First-principles data

GW (G0W0@PBE) gives ordered InGa0.5Al0.5O3 (R3) a computed bandgap energy of 3.65 eV.